DFT results

- regular Ge-Ge bond with an added H atom near the nitrided GeO2/Ge(001) interface, 1.1 Å into the Ge from interface 2: DFT (r2SCAN) (remark: one site in one model; the passivant doesn't stay bonded at the defect; the defect moves or rebonds away from this site; its depth differs with its charge; the same calculation in HSE06 missed its lab check) defect level (+1/-1) above E_V of germanium 0.25 eV